DFT results

rev-vdW-DF2 gives the decomposition of adsorbed Si(CH3)(OC(CF3)(CHC(CF3)(O))) to adsorbed SiOC(CF3)(CHC(CF3)(O)) and adsorbed CH3 on Cu(111) a C-Si distance in the transition state (breaking bond) of 2.68 Å, a magnitude of the transition state's imaginary frequency (rigid slab) of 163 cm-1, a net Bader charge on the adsorbate in the transition state of -0.61 e and a zero-point correction to the forward barrier of -0.03 eV.
rev-vdW-DF2 predicts that the reaction SiCl(CH3)2* → SiClCH3* + CH3* on W(110) (remark: further bonds break past the saddle) has a C-Si distance in the transition state (breaking bond) of 2.31 Å, a magnitude of the transition state's imaginary frequency (rigid slab) of 273 cm-1, a net Bader charge on the adsorbate in the transition state of -0.54 e and a zero-point correction to the forward barrier of -0.04 eV.
rev-vdW-DF2 predicts that SiF3CH3* → CH3* + SiF3* on Mo(110) (remark: the saddle is mainly another motion than the bond's breaking) has a C-Si distance in the transition state (breaking bond) of 1.93 Å, a magnitude of the transition state's imaginary frequency (rigid slab) of 62 cm-1, a net Bader charge on the adsorbate in the transition state of -0.66 e and a zero-point correction to the forward barrier of -0.06 eV.
rev-vdW-DF2 predicts that the reaction SiF3CH3* → CH3* + SiF3* on Ni/Si-terminated NiSi(111) has a C-Si distance in the transition state (breaking bond) of 2.08 Å, a magnitude of the transition state's imaginary frequency (rigid slab) of 208 cm-1, a net Bader charge on the adsorbate in the transition state of -0.31 e and a zero-point correction to the forward barrier of -0.04 eV.
rev-vdW-DF2 predicts that SiICH2CHCH2(a) → CH2CHCH2(a) + SiI(a), CoSi(100), Co/Si termination has a C-Si distance in the transition state (breaking bond) of 2.44 Å, a magnitude of the transition state's imaginary frequency (rigid slab) of 232 cm-1, a net Bader charge on the adsorbate in the transition state of -0.29 e and a zero-point correction to the forward barrier of -0.05 eV.